Q: What does RPBE give for Sb at the Σ9 symmetric tilt grain boundary with [1-10] tilt axis and (221) habit plane in fcc Cu (one solute per 0.77 nm² of boundary area) (remark: only its sign in r2SCAN was checked against measurements)?
A: The Rice-Wang change in the work of separation per solute atom (negative if embrittling) (solute at its most stable site on either fracture surface) is -1.46 eV.

Task: estimate the PBEsol result for Zr at the Σ11 symmetric tilt grain boundary of bcc Mo with boundary plane (332) and tilt axis [1-10] (one solute per 0.93 nm² of boundary area) (remark: only its sign in r2SCAN was checked against measurements).
Answer: Rice-Wang change in the work of separation per solute atom (negative if embrittling) (solute at its most stable site on either fracture surface) -0.49 eV